Computed values

## CuAuInAlTe4 (I-4)
HSE results
computed smallest direct gap: 0.790 eV

## Cd₃HfRh₈ (P3m1)
MACE-MPA-0 (machine-learned potential) results
lowest optical phonon at the zone centre (negative if imaginary): -36.84 cm⁻¹

## Na2PbZn2S4 (C2/m)
mBJ results
computed band gap: 2.45 eV

## MgIn2AlSn2 (Ibam)
PET-OMat-S (machine-learned potential) results
volume: 26.4 Å³/atom

## beta-HgS
PET-OMAD-S (machine-learned potential) results
remark: doubtful: it includes the strain energy of another functional's geometry
energy of formation: -0.19 eV/atom
experiment: formation enthalpy = -53.6 kJ/mol (metacinnabar, 298 K)

## RbNa2Li3P2 (R-3m)
PBEsol+D3(BJ) results
volume: 21.1 Å³/atom

## Rh₅Pt₄ (I4/mmm), uniaxial strain ε = -0.75% along [110]
SevenNet-l3i5 (machine-learned potential) results
volume: 14.8 Å³/atom

## LuNi₃Si₂ (P6/mmm), +0.5% (0001) biaxial strain
MGGAC results
computed band gap: 0.00 eV